Computed values

At the HSE06 level, a La-for-Zr substitution (LaZr) in HZO (Cmmm) (with the pure elements as reservoirs) (remark: a lower state may be missing; a hybrid suits this metal reservoir poorly; not checked against measurements) shows a formation energy with Fermi level in mid gap of 2.00 eV, a most stable charge with Fermi level in mid gap of -1 e, a formation energy with Fermi level at valence band top (charge +1) of 3.85 eV and a formation energy with Fermi level at valence band top (charge -1) of 4.66 eV.
According to DD-PBE0, N_O in a-InGaZnO₄ (at an O site originally bonded to Ga at 1.82 Å, In at 2.10 Å, In at 2.11 Å) (remark: a learned potential made the glass; not checked against measurements, and a related check on crystals missed; a single hole may be bound too weakly; one site in one model) has a transition level below conduction band (+1/0) of 1.79 eV, a transition level below conduction band (0/-1) of 0.56 eV, a transition level above valence band (+1/0) of 1.51 eV and a transition level above valence band (0/-1) of 2.74 eV.